DFT results

formula & case & method & remark & min. O-Al bond distance [Å] & longest O–Al bond length [Å] & H-bond distance as acceptor, measured to the H on the donor O [Å] \\
\hline
a-Al2O3 (7.2 OH/nm²) & surface O atom (bonded to 3 Al; accepting an H bond from O; 2.9 Å below the adsorbate-free surface's top heavy atom) beside intact adsorbed thiophene, coverage 0.90 per nm² & r2SCAN+rVV10 & one small patch, and a learned potential made the glass; the surface is metastable, as it has a lower form; a bond of the surface opens & 1.78 & 1.99 & 1.52 \\